| compound | symmetry | functional | net spin moment [μ_B/atom] |
|---|---|---|---|
| FeCoNi2 | Cmcm | r²SCAN | 1.5 |